Crystal	Case	Method	Remark	Result
pair of neutral Rh and Ag atoms in vacuum	lowest electronic state found, head-on collision, vs. center-of-mass energy	scalar-relativistic PBE0	not checked against measurements	turning-point distance for a collision energy of 1 eV 2.008 Å; turning-point distance for a collision energy of 3 eV 1.894 Å; turning-point distance for a collision energy of 10 eV 1.685 Å; turning-point distance for a collision energy of 30 eV 1.448 Å; turning-point distance for a collision energy of 100 eV 1.175 Å; turning-point distance for a collision energy of 300 eV 0.928 Å
neutral In atom interacting with a second neutral In atom in vacuum	lowest electronic state found, head-on collision, vs. center-of-mass energy	scalar-relativistic r2SCAN	not checked against measurements	turning-point distance for a collision energy of 1000 eV 0.721 Å; turning-point distance for a collision energy of 3000 eV 0.522 Å
pair of neutral C and P atoms in vacuum	lowest electronic state found, head-on collision, vs. center-of-mass energy	scalar-relativistic PBE0	not checked against measurements	turning-point distance for a collision energy of 1 eV 1.202 Å; turning-point distance for a collision energy of 3 eV 1.165 Å; turning-point distance for a collision energy of 10 eV 1.075 Å; turning-point distance for a collision energy of 30 eV 0.931 Å; turning-point distance for a collision energy of 100 eV 0.691 Å; turning-point distance for a collision energy of 300 eV 0.4737 Å
pair of neutral Mo and Ag atoms in vacuum	lowest electronic state found, head-on collision, vs. center-of-mass energy	scalar-relativistic Hartree-Fock	not checked against measurements	turning-point distance for a collision energy of 1 eV 2.334 Å; turning-point distance for a collision energy of 3 eV 2.100 Å; turning-point distance for a collision energy of 10 eV 1.791 Å; turning-point distance for a collision energy of 30 eV 1.483 Å; turning-point distance for a collision energy of 100 eV 1.168 Å; turning-point distance for a collision energy of 300 eV 0.924 Å
pair of neutral K and Ba atoms in vacuum	lowest electronic state found, head-on collision, vs. center-of-mass energy	scalar-relativistic LDA	not checked against measurements	turning-point distance for a collision energy of 1000 eV 0.604 Å; turning-point distance for a collision energy of 3000 eV 0.4148 Å
pair of neutral Br and Zr atoms in vacuum	lowest electronic state found, head-on collision, vs. center-of-mass energy	scalar-relativistic Hartree-Fock	not checked against measurements	turning-point distance for a collision energy of 1 eV 1.962 Å; turning-point distance for a collision energy of 3 eV 1.879 Å; turning-point distance for a collision energy of 10 eV 1.701 Å; turning-point distance for a collision energy of 30 eV 1.464 Å; turning-point distance for a collision energy of 100 eV 1.158 Å; turning-point distance for a collision energy of 300 eV 0.882 Å
pair of neutral Se and Lu atoms in vacuum	lowest electronic state found, head-on collision, vs. center-of-mass energy	scalar-relativistic r2SCAN	not checked against measurements	turning-point distance for a collision energy of 1 eV 1.824 Å; turning-point distance for a collision energy of 3 eV 1.764 Å; turning-point distance for a collision energy of 10 eV 1.624 Å; turning-point distance for a collision energy of 30 eV 1.416 Å; turning-point distance for a collision energy of 100 eV 1.141 Å; turning-point distance for a collision energy of 300 eV 0.901 Å
pair of neutral Sc and As atoms in vacuum	lowest electronic state found, head-on collision, vs. center-of-mass energy	scalar-relativistic r2SCAN	not checked against measurements	turning-point distance for a collision energy of 1 eV 1.788 Å; turning-point distance for a collision energy of 3 eV 1.706 Å; turning-point distance for a collision energy of 10 eV 1.529 Å; turning-point distance for a collision energy of 30 eV 1.296 Å; turning-point distance for a collision energy of 100 eV 1.021 Å; turning-point distance for a collision energy of 300 eV 0.768 Å
pair of neutral Li and Co atoms in vacuum	lowest electronic state found, head-on collision, vs. center-of-mass energy	scalar-relativistic ωB97M-V	not checked against measurements	turning-point distance for a collision energy of 1 eV 1.533 Å; turning-point distance for a collision energy of 3 eV 1.333 Å; turning-point distance for a collision energy of 10 eV 1.055 Å; turning-point distance for a collision energy of 30 eV 0.829 Å; turning-point distance for a collision energy of 100 eV 0.606 Å; turning-point distance for a collision energy of 300 eV 0.4159 Å
pair of neutral Zn and Zr atoms in vacuum	lowest electronic state found, head-on collision, vs. center-of-mass energy	scalar-relativistic ωB97M-V	not checked against measurements	turning-point distance for a collision energy of 1000 eV 0.608 Å; turning-point distance for a collision energy of 3000 eV 0.4273 Å
pair of neutral Ca and Ti atoms in vacuum	lowest electronic state found, head-on collision, vs. center-of-mass energy	scalar-relativistic LDA	not checked against measurements	turning-point distance for a collision energy of 1 eV 1.811 Å; turning-point distance for a collision energy of 3 eV 1.665 Å; turning-point distance for a collision energy of 10 eV 1.448 Å; turning-point distance for a collision energy of 30 eV 1.214 Å; turning-point distance for a collision energy of 100 eV 0.932 Å; turning-point distance for a collision energy of 300 eV 0.708 Å
pair of neutral Na and Br atoms in vacuum	lowest electronic state found, head-on collision, vs. center-of-mass energy	scalar-relativistic r2SCAN	not checked against measurements	turning-point distance for a collision energy of 1000 eV 0.460 Å; turning-point distance for a collision energy of 3000 eV 0.3025 Å
pair of neutral S and Mn atoms in vacuum	lowest electronic state found, head-on collision, vs. center-of-mass energy	scalar-relativistic Hartree-Fock	not checked against measurements	turning-point distance for a collision energy of 1000 eV 0.467 Å; turning-point distance for a collision energy of 3000 eV 0.3085 Å
pair of neutral O and Zn atoms in vacuum	lowest electronic state found, head-on collision, vs. center-of-mass energy	scalar-relativistic PBE0	not checked against measurements	turning-point distance for a collision energy of 1000 eV 0.3897 Å; turning-point distance for a collision energy of 3000 eV 0.2463 Å
an isolated pair of neutral Ca and Mn atoms	lowest electronic state found, head-on collision, by centre-of-mass energy	scalar-relativistic MP2	not checked against measurements; far from CCSD(T), as second order isn't enough	turning-point distance for a collision energy of 10 eV 1.393 Å; turning-point distance for a collision energy of 30 eV 1.158 Å
pair of neutral Fe and Cs atoms in vacuum	lowest electronic state found, head-on collision, vs. center-of-mass energy	scalar-relativistic PBE0	not checked against measurements	turning-point distance for a collision energy of 1000 eV 0.624 Å; turning-point distance for a collision energy of 3000 eV 0.4482 Å
pair of neutral Ge and Mo atoms in vacuum	lowest electronic state found, head-on collision, vs. center-of-mass energy	scalar-relativistic Hartree-Fock	not checked against measurements	turning-point distance for a collision energy of 1000 eV 0.617 Å; turning-point distance for a collision energy of 3000 eV 0.4421 Å
pair of neutral S and Kr atoms in vacuum	lowest electronic state found, head-on collision, vs. center-of-mass energy	scalar-relativistic Hartree-Fock	not checked against measurements	turning-point distance for a collision energy of 1000 eV 0.525 Å; turning-point distance for a collision energy of 3000 eV 0.3474 Å
an isolated pair of neutral Br and Ru atoms	lowest electronic state found, head-on collision, by centre-of-mass energy	scalar-relativistic MP2	not checked against measurements	turning-point distance for a collision energy of 1000 eV 0.639 Å; turning-point distance for a collision energy of 3000 eV 0.4604 Å
neutral B atom interacting with a second neutral B atom in vacuum	lowest electronic state found, head-on collision, vs. center-of-mass energy	scalar-relativistic Hartree-Fock	not checked against measurements	turning-point distance for a collision energy of 1000 eV 0.1627 Å; turning-point distance for a collision energy of 3000 eV 0.0778 Å
an isolated pair of neutral Li and Cl atoms	lowest electronic state found, head-on collision, by centre-of-mass energy	scalar-relativistic PBE0	not checked against measurements	turning-point distance for a collision energy of 1 eV 1.348 Å; turning-point distance for a collision energy of 3 eV 1.284 Å; turning-point distance for a collision energy of 10 eV 1.132 Å; turning-point distance for a collision energy of 30 eV 0.893 Å; turning-point distance for a collision energy of 100 eV 0.594 Å; turning-point distance for a collision energy of 300 eV 0.4033 Å
an isolated pair of neutral Li and Ba atoms	lowest electronic state found, head-on collision, by centre-of-mass energy	scalar-relativistic CCSD(T)	not checked against measurements	turning-point distance for a collision energy of 3000 eV 0.2106 Å
pair of neutral Ti and Nb atoms in vacuum	lowest electronic state found, head-on collision, vs. center-of-mass energy	scalar-relativistic Hartree-Fock	not checked against measurements	turning-point distance for a collision energy of 3000 eV 0.3967 Å
pair of neutral B and Sb atoms in vacuum	lowest electronic state found, head-on collision, vs. center-of-mass energy	scalar-relativistic Hartree-Fock	not checked against measurements	turning-point distance for a collision energy of 1000 eV 0.4033 Å; turning-point distance for a collision energy of 3000 eV 0.2546 Å
an isolated pair of neutral Fe and Ba atoms	lowest electronic state found, head-on collision, by centre-of-mass energy	scalar-relativistic r2SCAN	not checked against measurements	turning-point distance for a collision energy of 1000 eV 0.624 Å; turning-point distance for a collision energy of 3000 eV 0.4488 Å
pair of neutral Be and Al atoms in vacuum	lowest electronic state found, head-on collision, vs. center-of-mass energy	scalar-relativistic Hartree-Fock	not checked against measurements	turning-point distance for a collision energy of 1 eV 1.839 Å; turning-point distance for a collision energy of 3 eV 1.595 Å; turning-point distance for a collision energy of 10 eV 1.272 Å; turning-point distance for a collision energy of 30 eV 0.915 Å; turning-point distance for a collision energy of 100 eV 0.617 Å; turning-point distance for a collision energy of 300 eV 0.4165 Å
pair of neutral Se and Pt atoms in vacuum	lowest electronic state found, head-on collision, vs. center-of-mass energy	scalar-relativistic ωB97M-V	not checked against measurements; lacks spin-orbit coupling, which matters here	turning-point distance for a collision energy of 1 eV 1.751 Å; turning-point distance for a collision energy of 3 eV 1.694 Å; turning-point distance for a collision energy of 10 eV 1.569 Å; turning-point distance for a collision energy of 30 eV 1.392 Å; turning-point distance for a collision energy of 100 eV 1.155 Å
pair of neutral Rb and Lu atoms in vacuum	lowest electronic state found, head-on collision, vs. center-of-mass energy	scalar-relativistic ωB97M-V	not checked against measurements	turning-point distance for a collision energy of 1 eV 2.656 Å; turning-point distance for a collision energy of 3 eV 2.259 Å; turning-point distance for a collision energy of 10 eV 1.863 Å; turning-point distance for a collision energy of 30 eV 1.524 Å; turning-point distance for a collision energy of 100 eV 1.193 Å; turning-point distance for a collision energy of 300 eV 0.929 Å
pair of neutral W and Re atoms in vacuum	lowest electronic state found, head-on collision, vs. center-of-mass energy	scalar-relativistic LDA	not checked against measurements	turning-point distance for a collision energy of 300 eV 0.977 Å; turning-point distance for a collision energy of 1000 eV 0.757 Å; turning-point distance for a collision energy of 3000 eV 0.578 Å
pair of neutral Ga and Ag atoms in vacuum	lowest electronic state found, head-on collision, vs. center-of-mass energy	scalar-relativistic r2SCAN	not checked against measurements	turning-point distance for a collision energy of 1 eV 1.861 Å; turning-point distance for a collision energy of 3 eV 1.760 Å; turning-point distance for a collision energy of 10 eV 1.575 Å; turning-point distance for a collision energy of 30 eV 1.359 Å; turning-point distance for a collision energy of 100 eV 1.106 Å; turning-point distance for a collision energy of 300 eV 0.866 Å
pair of neutral Te and Os atoms in vacuum	lowest electronic state found, head-on collision, vs. center-of-mass energy	scalar-relativistic r2SCAN	not checked against measurements	turning-point distance for a collision energy of 300 eV 1.009 Å; turning-point distance for a collision energy of 1000 eV 0.756 Å; turning-point distance for a collision energy of 3000 eV 0.557 Å
pair of neutral Br and Ag atoms in vacuum	lowest electronic state found, head-on collision, vs. center-of-mass energy	scalar-relativistic CCSD(T)	not checked against measurements	turning-point distance for a collision energy of 1000 eV 0.655 Å; turning-point distance for a collision energy of 3000 eV 0.4667 Å